Calculated properties

In-Zn-O in the amorphous phase (In:Zn at. ratio 1:1), mean spectrum of 8 random O atoms, melt-quench model no. 2, without defects, 1 eV smearing, energy calibration from the experimental ZnO peak position by LAK with a full core hole on r2SCAN geometries (remark: not checked against measurements; a learned potential made the glass) => absolute height of the 1st of 2 peaks in the oxygen K-edge absorption spectrum 0.85 Mb, O K-edge XAS peak cross-section (peak 2 of 2) 0.75 Mb
gas-phase dissociation SiMe2(NCO) → SiMe2 + NCO by PBE0-D3(BJ)//ωB97X-D3(BJ) (remark: not checked against measurements) => BDE at 0 K 4.25 eV
In-Ga-O in the amorphous phase (In:Ga at. ratio 1:2), O atom (bonded to 2 In and 1 Ga at 1.87 to 2.16 Å), melt-quench model no. 1, without defects by r2SCAN with semicore states (remark: such values missed their lab check; a learned potential made the glass) => C_Q(¹⁷O) 5.69 MHz
gas-phase formation of TaClF₄ and HF from TaF₅ and HCl by protonolysis by ωB97M-V//ωB97X-D3(BJ) (remark: this method missed its lab check on activation energies; the saddle lies below the separated products) => activation enthalpy at 298 K relative to the separated reactants on the singlet surface 16.0 kJ mol⁻¹
InGaZnO₄ with an amorphous structure, O atom (bonded to 2 In and 2 Zn; 3.19 Å from the defect) at an O vacancy holding one H (charge -1; as H on metal; the missing O was bonded to 2 In and 2 Zn; nearest metals In at 2.0 Å, Zn at 2.0 Å, In at 2.5 Å, Zn at 2.8 Å and Ga at 3.6 Å) by r2SCAN (remark: such values missed their lab check; a learned potential made the glass; it may ionize in a larger cell; metals trap two of the electrons, and in HSE06 such forms are almost never as stable as charge +1) => C_Q(¹⁷O) -3.12 MHz, EFG asymmetry parameter η 0.39
solid C2H8OSi (SMILES COC[SiH3]), molecular crystal, space group Pna21, 8 formula units per primitive cell by rev-vdW-DF2 (remark: this method missed its lab check on differences between like compounds; this functional's sublimation energies depend on the pseudopotentials) => vibrationless sublimation energy Δ_subE at 0 K 48.9 kJ mol⁻¹, molar enthalpy of sublimation at T = 298 K, taken as the electronic sublimation energy minus 2RT 43.9 kJ mol⁻¹, energy cost of breaking up the lattice into free molecules without geometry relaxation 49.8 kJ mol⁻¹, single-molecule energy change on optimisation in vacuo from the solid-state geometry -0.9 kJ mol⁻¹
hydrolysis of the Si-Si bond in SiH(SiH₃)₂-SiH₃ (a cluster model of silicon) in aqueous solution, direct pathway with no adduct intermediate, in pure water, 3 extra water molecules treated explicitly by LC-ωPBE-D3(BJ)/SMD//B3LYP-D4 (remark: this method missed its lab check; in ωB97M-V/SMD it lies below a neighboring minimum, so is no barrier from that side) => G_rel of the 2nd TS (2 H transfers, T = 25 °C, zero at isolated reactants) 138.9 kJ mol⁻¹
gas-phase MnCl₃ fragmenting into MnCl₂ and atomic chlorine by r2SCAN-D4//ωB97X-D3(BJ) (remark: not checked against measurements) => BDE at 0 K 2.23 eV
gas-phase reaction Sn(vinyl)4 → SnH(vinyl)3 + C2H2 by transition-state theory on ωB97M(2)//PBE0-D3(BJ) (remark: not checked against measurements) => log10[k∞(200 °C)/s⁻¹] -24.4, log10[k∞(300 °C)/s⁻¹] -17.8, log10[k∞(400 °C)/s⁻¹] -13.1
the reaction Si2Cl6* → 2 SiCl3* on Ni-terminated δ-Ni2Si(100) (axes b < a < c) by harmonic transition-state theory on RPBE//rev-vdW-DF2 (remark: only an estimate, as no saddle converged; the reactant is unbound in this method, so this means little) => log₁₀ of the forward rate constant k_f (s⁻¹) at 200 °C 7.0, log₁₀ of the forward rate constant k_f (s⁻¹) at 300 °C 8.0, log₁₀ of the forward rate constant k_f (s⁻¹) at 400 °C 8.7
alpha-quartz SiO2 [P3221], Al on Si's site next to C on O's site, charge +1, C1 symmetry, local vibrational mode: the only one, mainly a stretch of O-C by r2SCAN => mode kinetic energy fraction on the defect C 0.58, squared amplitude of the normalised mass-weighted eigenvector on one O atom at a distance of 1.29 Å from the defect C 0.39, inclination to the c axis of the motion of the carbon atom in the defect 35 °
gas-phase ion-pair formation e⁻ + BHEt → BEt⁺ (rearranged) + H⁻ + e⁻ by B2GP-PLYP-D3(BJ)//ωB97X-D3(BJ) (remark: not checked against measurements) => thermodynamic threshold (T = 0 K) 11.14 eV
the reaction HCOO* → HCO* + O* on Mo(110) by RPBE//rev-vdW-DF2 (remark: not checked against measurements) => reaction energy at infinite separation of the adsorbed species -1.43 eV
amorphous Al2O3 with 7.2 F per nm², surface Al atom (bonded to F and 3 O, and to 2 F of the adsorbate; 3.4 Å below the adsorbate-free surface's top heavy atom) beside intact adsorbed WF6, coverage 0.90 per nm² by HSE06 ΔSCF on r2SCAN+rVV10 geometries (remark: its lab check passed, but had no case like this; one small patch, and a learned potential made the glass; the surface is metastable, as it has a lower form; a bond of the surface opens) => ΔE_B(Al 2p3/2) relative to the substrate line 0.34 eV
Cr_Mo–V_S complex in free-standing monolayer 2H-MoS₂ by HSE06 (remark: such values missed their lab check) => ε(+/0) − E_v 0.17 eV, E_c − ε(+/0) 2.05 eV, (+1/0) charge transition level relative to the vacuum level -6.21 eV, ε(0/-) − E_v 1.28 eV, E_c − ε(0/-) 0.95 eV, (0/-1) charge transition level relative to the vacuum level -5.10 eV
aqueous half-reaction [Ir(NH3)3(H2O)3]⁴⁺ + e⁻ ⇌ [Ir(NH3)3(H2O)3]³⁺ by LC-ωPBE-D3(BJ)/SMD//B3LYP-D4 with no outer waters and a literature proton hydration energy (remark: the same calculation in ωB97M-V/SMD missed its lab check; the method's mean absolute error on like measurements is 0.44 V) => standard electrode potential relative to the standard hydrogen electrode (SHE) 2.96 V